DFT results

Formula	Symmetry	Case	Method	Volume [Å³/atom]
In₂Al₅P₅Sb₂	R3m	under uniaxial strain of +3% in the [112̄0] direction	r²SCAN	24.7
Ag2GaBSe4	I-42m	-	SevenNet-0 (machine-learned potential)	22.7